DFT results

diffusion of the pair of substitutional Si and a vacancy on Ti sites along the Σ5 (210)[001] symmetric tilt grain boundary in rock-salt TiN was studied in r2SCAN (remark: not checked against measurements; not relaxed in its magnetic state), where its E_segr vs the same defect in bulk TiN (<0 = bound) equals -1.24 eV.